Simulation summary

When Li2AlCoO4 (P2/m, No. 10) is calculated with N12, the lowest zone-center optical phonon frequency (negative if imaginary) is 244.9 1/cm.
We ran N12 on ordered Cd0.8Zn0.2Te (I-4m2, No. 119) and found that its hole effective mass (harmonic mean over directions) is 0.156 m0.
When orthorhombic PtSi is calculated with DFT-PBEsol, the near-Fermi-level density of states (DOS, window half-width ≈ 0.2 eV) is 0.235 states/eV per atom.
When fcc Au is calculated with AM05, the near-Fermi-level density of states (DOS, window half-width ≈ 0.2 eV) is 0.282 states/eV per atom and the mean carrier speed at the Fermi energy is 13.43 10⁵ m/s.
We ran PET-OMat-S (machine-learned potential) on CsLuSTe (R3m, No. 160) and found that its lowest zone-center optical phonon frequency (negative if imaginary) is 48.00 1/cm.
We ran TM on MgAlIn2 (I-4m2) (+3% biaxial strain in the (001) plane, other dimensions held) (remark: doubtful) and found that its strain energy per atom is 13.19 meV atom⁻¹.
We ran DFT-PBEsol on Ta2W2Co (I4/mmm, No. 139) (remark: not the ground state; without LO-TO splitting) and found that its maximum zone-center phonon frequency (no LO-TO splitting) is 206 1/cm.
When Ti2HfVGe2 (P-4m2, No. 115) is calculated with DFT-HSE06, the cell volume per atom is 17 Å^3/atom.
We ran DFT-HSE06 on BaLaCu2Zn2 (P-3m1, No. 164) and found that its heat of formation is -0.2 eV/atom.
When Li2AgCl3 (Immm, No. 71) is calculated with DFT (LDA), the electron effective mass is 0.42 m0.
We ran DFT (LDA) on CdHe2TiF6 (Fm-3m) and found that its Poisson's ratio (Voigt–Reuss–Hill average) is 0.367, its longitudinal wave velocity of the polycrystalline aggregate is 5.874 km/s, its polycrystalline transverse sound velocity is 2.695 km/s and its ΘD (elastic) is 384.4 K.
When InGaAl2SbAs3 (Cm, No. 8) is calculated with MACE-MPA-0 (machine-learned potential), the bulk elastic modulus is 60 GPa.
We ran MACE-MPA-0 (machine-learned potential) on Hf2CrN3 (Immm, No. 71) and found that its heat of formation is -1.3 eV/atom.
We ran DFT-r2SCAN on ScTiCu (P4/nmm, No. 129) and found that its basal-plane ρe-ph at room temperature is 55.93 μΩ-cm, its e-ph resistivity at room temperature (I ∥ c) is 118.4 μΩ-cm, its electron-phonon interaction constant lambda is 0.908 and its electronic mean free path ℓ at room temperature is 1.600 nm.
We ran DFT-PBEsol on orthorhombic InVO4 and found that its calculated bandgap energy is 3.1 eV.
We ran DFT-r2SCAN on Cu4Ag4Ge (I4/mmm, No. 139) and found that its cell volume per atom is 15 Å^3/atom.
When Cd3HgZn2Te6 (Cm, No. 8) (biaxially strained by +2% in the (100) plane) is calculated with DFT-HSE06, the lowest zone-center optical phonon frequency (negative if imaginary) is 28.98 1/cm.
When BaAuO2 (C2/m) is calculated with r2SCAN+D4, the heat of formation is -1.7 eV/atom.
We ran DFT-HSE06 on Al3B2As5 (I-4m2, No. 119) (remark: doubtful: it includes the strain energy of another functional's geometry) and found that its heat of formation is -0.2 eV/atom.
We ran DFT-HSE06 on HgNi (Pm-3m, No. 221) (biaxially strained by -2.25% in the (001) plane) and found that its near-Fermi-level density of states (DOS, window half-width ≈ 0.2 eV) is 0.421 states/eV per atom, its mean carrier speed at the Fermi energy is 8.005 10⁵ m/s, its strain energy per atom is -0.278 meV atom⁻¹ and its mean in-plane stress σ∥ (positive = tensile) is -0.343 GPa.
We ran HSEsol on Ta2MoLi (P4/mmm, No. 123) and found that its cell volume per atom is 16 Å^3/atom.
We ran DFT-PBEsol on SiSn (Pnnm) and found that its cell volume per atom is 27 Å^3/atom.
We ran DFT-r2SCAN on NbGa (Cmmm, No. 65) and found that its density is 8.191 g cm⁻³, its average nearest-neighbor distance is 2.766 Å, its a is 3.640 Å, its b-axis lattice constant is 4.349 Å, its unit-cell edge length c is 4.166 Å and its mean Ga-site bond distance (CN = 12) is 2.871 Å.
When CdZn6Se7 (R3m) is calculated with DFT-PBEsol, the ΘD (elastic) is 255.8 K.
We ran vdW-DF-cx on CaRhNi (Imma) and found that its near-Fermi-level density of states (DOS, window half-width ≈ 0.2 eV) is 0.764 states/eV per atom.
When Li2CaCl2Br2 (Cmmm) is calculated with DFT-r2SCAN, the heat of formation is -2.2 eV/atom.
We ran rVV10 on ScSb3SeTe5 (Pm, No. 6) and found that its cell volume per atom is 33 Å^3/atom.
We ran r2SCAN+D3(BJ) on ZrTiSe4 (P2/m) and found that its a is 6.088 Å, its b-axis lattice constant is 3.669 Å, its unit-cell edge length c is 6.360 Å, its density is 5.317 g cm⁻³, its average nearest-neighbor distance is 2.589 Å and its mean interatomic distance between selenium and its 3 nearest neighbouring atoms is 2.621 Å.
We ran PBEsol+SOC on CdCu2ZnO4 (P-42m, No. 111) (remark: doubtful: the cell and its end members may not have kept one structure) and found that its alloy formation enthalpy from the P-43m parent compounds Cd3ZnO4 and Cu3ZnO4 is 18.71 meV atom⁻¹.
We ran BEEF-vdW on LuCuAl (P63/mmc, No. 194) and found that its heat of formation is -0.4 eV/atom.
We ran DFT-HSE06 on Hf2GaN (P63/mmc) (+1% uniaxial strain along [1-100]) and found that its calculated bandgap energy is 0.0 eV.
As measured, unstrained SiC (cubic, F-43m) has a smallest direct gap of 6.0 eV (300 K). When zinc-blende SiC (biaxially strained by +3% in the (111) plane) is calculated with DFT (LDA), the calculated minimum vertical band gap is 4.293 eV.